First-principles data

| Crystal | Space group | System | Functional | Remark | Result | lab value |
|---|---|---|---|---|---|---|
| GeSn2Si3N8 | Pm, No. 6 | - | PBEsol | - | compression modulus 171 GPa | - |
| Ga5AlN4P2 | Cm, No. 8 | - | PBE+D3(BJ) | doubtful: it includes the strain energy of another functional's geometry | ΔEf -0.51 eV per atom | - |
| YRh5 | P6/mmm | - | PBE | - | calculated electronic band gap 0.00 eV | band gap 0 eV (a metal, no gap) |
| body-centered cubic Mo(001) surface | - | 6.3-Å-thick slab | WC | - | D(E) averaged from about 0.2 eV below to about 0.2 eV above EF 1.339 states/eV per atom | - |
| ordered Si0.75Ge0.25O2 | P3, No. 143 | - | r²SCAN+rVV10 | - | electron effective mass m* 0.61 m_0 | - |
| Na2PtH6 | Fm-3m, No. 225 | - | LDA | doubtful: it includes the strain energy of another functional's geometry | ΔEf -0.50 eV per atom | - |
| ScAlO3 | R3c, No. 161 | - | rigid-ion Morse (force field) | - | vt (polycrystal) 5.173 km s⁻¹; θD^el 795.9 K | ScAlO3 (perovskite, Pnma): transverse speed of sound 5.72 km/s (isotropic aggregate value) |
| PtAuSn8 | C222, No. 21 | - | PET-MAD-S 1.6 (machine-learned potential) | - | compression modulus 54 GPa | - |
| β-Ge3N4(0001) surface | P6_3/m, No. 176 | 4.6-Å-thick slab | PBEsol+D3 | - | CBM depth below vacuum 5.58 eV | - |
| In | - | (100) film, about 8 Å thick | PBEsol | - | a 3.361 angstrom; unit cell dimension b 4.510 angstrom; mean NN distance 3.219 angstrom; geometric thickness (center to center of the outermost atoms) 6.432 angstrom | - |
| RuFe2Ni(110) surface | P4/mmm, No. 123 | 8.4-Å-thick slab | PBE | - | surface energy σ 2.02 J m⁻² | - |
| K2S | Fm-3m | (111) surface, 8.6 Å film | r2SCAN | - | CBM depth below vacuum 0.81 eV | - |
| ordered Ge0.5Si0.5O2(110) surface | I4_1md, No. 109 | 8.7-Å-thick slab | optB88-vdW | - | ionization potential (IP) 8.72 eV | - |
| TiSiC2 | R3m | - | PBE | - | atomic volume 11.9 Å3/atom | - |
| ordered AlP0.4As0.6(100) surface | I-4m2, No. 119 | 7.9-Å-thick slab | LDA | doubtful: it includes the strain energy of another functional's geometry | surface energy σ 0.95 J m⁻² | - |
| Sn4TeS5Se2 | - | nanosheet | PET-OMAD-S (machine-learned potential) | - | alloy formation energy referenced to the corresponding Sn2S3Se and Sn2Te3Se sheets 8.757 meV atom⁻¹ | - |